Calculated properties

With r2SCAN+rVV10, we obtain for the interface between Ni(001) and HfO2(100) (polar orthorhombic hafnia structure) a spacing of 1.53 Å.

With r2SCAN+rVV10, we obtain for the interface between Au(001) and ZrO2(001) (baddeleyite structure) a spacing of 2.04 Å.